Calculated properties

optB88-vdW//r²SCAN+rVV10 predicts that trimethylaluminium adsorbed on a full inhibitor layer of butanethiol (bound by BuSH → C4H9S* + ½ H2; 6.1 per nm²) on clean W(110) (surface cell area 1.48 nm²) (remark: not checked against measurements) has an adsorption energy for molecular (undissociated) adsorption, negative if favorable of -0.42 eV.
optB88-vdW//r²SCAN+rVV10 predicts that HfCl4 adsorbed on a full inhibitor layer of bis(dimethylamino)dimethylsilane (bound by SiMe2(NMe2)2 → SiC4H12N* + C2H6N*; 1.1 per nm²), less one molecule per cell, on bare TiN(100) (1.78 nm² cell) (remark: not checked against measurements) has an adsorption energy for molecular (undissociated) adsorption, negative if favorable of -3.47 eV.
optB88-vdW//r²SCAN+rVV10 gives HfCl4 adsorbed on a full inhibitor layer of phenol (bound by phenol + OH* → C6H5O* + H2O; 4.1 per nm²), less one molecule per cell, on a-SiO2 with a surface OH coverage of 4.1 per nm² (surface cell area 1.45 nm²) (remark: not checked against measurements; one patch of a glass that a learned potential made; the slab has a lower form) an adsorption energy for molecular (undissociated) adsorption, negative if favorable of -0.75 eV.
RPBE//r²SCAN+rVV10 predicts that H2 adsorbed on a full inhibitor layer of 3-hexyne (bound by hexyne → C6H9* + ½ H2; 3.4 per nm²) on bare Co(0001) (1.47 nm² cell) (remark: r2SCAN+rVV10 missed its lab check on layers' densities and losses) has an adsorption energy for molecular (undissociated) adsorption, negative if favorable of 0.03 eV.